First-principles data

- α-AlF3(11-20), top Al atom (originally bonded to 5 F) carrying 1 C2H5 (the surface has 1 F fewer), 1.39 nm² surface cell: r2SCAN+rVV10 Bader charge on Al 2.55 e, summed ligand Bader charge -0.70 e, outward atomic displacement of Al 0.07 Å, d_min(Al–surface) 1.79 Å, Nb(Al–surface), remaining 4